Formula; Symmetry; Case; Method; Remark; Common logarithm of the vacancy content per matrix atom that puts half of the C in C–vacancy complexes at 100 °C; Common logarithm of the vacancy content per matrix atom that puts half of the C in C–vacancy complexes at 400 °C; Common logarithm of the vacancy content per matrix atom that puts half of the C in C–vacancy complexes at 800 °C
Fe (iron); Im-3m, No. 229; vacancy-trapped carbon, ferromagnetic; RPBE; not checked against measurements; -6.9; -4.1; -2.8
TiSi (titanium monosilicide); Pnma, No. 62; bound C–vacancy pair, with the vacancy on the Ti site,; RPBE on rescaled r²SCAN geometries; not checked against measurements; -6.0; -3.3; -2.1
NiAl; Pm-3m; C trapped at a vacancy of Al; PBEsol on rescaled r²SCAN geometries; "not checked against measurements; the lone vacancy reconstructs, with one Ni atom moved from its own site to a site of Al"; -17.9; -10.0; -6.3
Ni2Si (dinickel silicide); Pnma, No. 62; bound C–vacancy pair, with the vacancy on the Si site,; PBEsol on rescaled r²SCAN geometries; not checked against measurements; -21.8; -12.5; -8.2
IrSi (iridium monosilicide); Pnma, No. 62; bound C–vacancy pair, with the vacancy on the Si site,; PBEsol on rescaled r²SCAN geometries; not checked against measurements; -28.5; -16.1; -10.4
Ni3Al; Pm-3m; C trapped at a vacancy of Ni; r²SCAN+rVV10 on rescaled r²SCAN geometries; "not checked against measurements; run without spin, though r2SCAN would give the crystal moments"; -3.8; -2.5; -2.0
CoSi; P213; C trapped at a vacancy of Co; RPBE on rescaled r²SCAN geometries; not checked against measurements; -9.0; -5.2; -3.5
Ni2Al3; P-3m1, No. 164; bound C–vacancy pair, with the vacancy on the Al site,, the lowest of the inequivalent Al sites; RPBE on rescaled r²SCAN geometries; not checked against measurements; -17.6; -10.2; -6.9
TiAl (titanium aluminide); P4/mmm, No. 123; bound C–vacancy pair, with the vacancy on the Al site,; PBEsol on rescaled r²SCAN geometries; "not checked against measurements; run without spin, though r2SCAN would give the crystal moments"; -2.2; -1.5; -1.2
Ni (nickel); Fm-3m, No. 225; vacancy-trapped carbon, ferromagnetic; RPBE; not checked against measurements; -2.6; -1.8; -1.5
AuAl2 (purple plague); Fm-3m, No. 225; bound C–vacancy pair, with the vacancy on the Al site,; PBEsol on rescaled r²SCAN geometries; not checked against measurements; -21.1; -12.1; -8.0
RuSi (ruthenium monosilicide); Pm-3m, No. 221; bound C–vacancy pair, with the vacancy on the Ru site,; RPBE on rescaled r²SCAN geometries; not checked against measurements; -13.3; -7.8; -5.3
ZrN (zirconium nitride); Fm-3m, No. 225; bound C–vacancy pair, with the vacancy on the N site,; RPBE on rescaled r²SCAN geometries; not checked against measurements; -74.4; -41.0; -25.5
Mo; Im-3m; C trapped at a vacancy; PBEsol on rescaled r²SCAN geometries; not checked against measurements; -22.6; -12.7; -8.1
OsAl; Pm-3m, No. 221; bound C–vacancy pair, with the vacancy on the Al site,; r2SCAN; "not checked against measurements; the lone vacancy reconstructs, with one Os atom moved from its own site to a site of Al"; -9.7; -5.3; -3.3
Cu (copper); Fm-3m, No. 225; vacancy-trapped carbon; r2SCAN; not checked against measurements; -3.4; -2.4; -1.9